## triclinic calcium tin fluoride (CaSn₂F₆) (P-1, #2)
DD-r²SCANH with spin-orbit coupling results
theoretical band gap Eg: 5.69 eV

## tetragonal intermetallic FeIn₃ (P4₂/mnm, #136)
r²SCAN+rVV10 results
highest magnetic moment on any atom: 2.32 μB
magnetic polarization J: 0.27 T
abs((N_↑ − N_↓)/(N_↑ + N_↓)) at EF: 95 %
ferromagnetic stabilization energy relative to the lowest competing magnetic order: 25 meV per magnetic atom

## triclinic lead mercury cadmium sulfide (PbHg₃Cd₈S₁₂) (P1, #1)
HSEsol results
theoretical band gap Eg: 1.35 eV

## orthorhombic intermetallic Ta₃Ru₃Pt₂ (Pmmm, #47)
r²SCAN results
shear modulus: 124 GPa
Young modulus: 324 GPa

## orthorhombic intermetallic GdMg₂Rh (Cmcm, #63)
r²SCAN results
shear modulus: 28 GPa
Young modulus: 74 GPa

## Sr3Ga3Ge2TaO14 (P321), neutral O vacancy, O-rich
r²SCAN results
energy of formation: 3.46 eV

## K2C2O4 (Pbam)
r²SCAN results
crystal density: 2.43 g/cm³
energy above the convex hull of competing phases: 33 meV/atom
cohesion energy: 5.22 eV/atom

## Ir2Si3 (P63/mmc)
r²SCAN results
net spin moment: 0.00 μ_B/atom

## Ti3Se (Cmcm), interstitial C
r²SCAN results
binding energy of a single interstitial C atom: 1.92 eV
relaxation volume of one C interstitial: 4.0 Å3
difference in total cell magnetic moment (with minus without one interstitial C atom): 0.00 μB

## GdNbO4 (C2/c), (010) surface
r²SCAN+rVV10 results
γ_surf: 0.99 J/m^2

## orthorhombic potassium manganese oxide (K₂MnO₄) (Pnma, #62)
HSE results
theoretical direct band gap: 1.83 eV

## monoclinic Cu₂CdSnSe₃S (Cm, #8)
r²SCAN results
heat of formation: -0.47 eV/atom

## Pr3Mo2N6 (I4/mmm)
r²SCAN results
atomic volume: 14.3 Å³/atom

## MgHgSeS (R3m), interstitial Ag
r²SCAN+rVV10 results
remark: may include the filling of a band
binding energy of a single interstitial Ag atom: -1.68 eV

## tetragonal niobium chromium silicide (Nb₄CrSi₃) (I4/mcm, #140)
r²SCAN results
shear modulus: 113 GPa
Young modulus: 283 GPa

## orthorhombic intermetallic Mg₂AgAl(011) surface (Cmcm, #63)
r²SCAN results
electron work function: 3.96 eV

## tetragonal zirconium nitride (Zr₂N) (P4₂/mnm, #136), (100) slab
the study of adsorption in HSE06 (starting from r²SCAN's structures) results
Ead of Cl using HSE06: -3.45 eV

## delta-MoN(10-10) surface (P6₃mc, #186)
r²SCAN results
ΔE_H* (r2SCAN): -0.72 eV
energy of adsorption of OH (r²SCAN meta-GGA): -1.71 eV
r²SCAN adsorption energy difference ΔE_H − ΔE_OH: 0.99 eV

## monoclinic Ba₂SiTe₄(11-2) surface (P2₁/m, #11)
r²SCAN results
γ_surf: 0.29 J/m^2

## orthorhombic In₃AsS₂(211) surface (Pmma, #51)
r²SCAN results
γ_surf: 0.48 J/m^2

## orthorhombic nickel manganese sulfide (NiMn₂S₄) (Imma, #74), (110) slab
r²SCAN results
γ_surf: 0.55 J/m^2

## triclinic Bi₁₆ZrO₁₉(SO₃)₇(01-1) surface (P1, #1)
r²SCAN results
remark: perhaps lowered by a distortion
γ_surf: 0.43 J/m^2

## BaSiO3 (P212121), Ni on Si's site
the study of a defect (r²SCAN, against HSE06's band edges) results
formation energy of the defect with the Fermi level at mid-gap, under growth conditions that favour it: 1.14 eV

## monoclinic lutetium zirconium nitride (LuZr₂N₃) (C2/m, #12)
r²SCAN results
heat of formation: -1.99 eV/atom